Calculated properties

[DFT (PBEsol)] Zn3CdS4 [#156], under uniaxial strain of -1.2% in the [1-100] direction: strain averaged over the two transverse directions = 0.371 %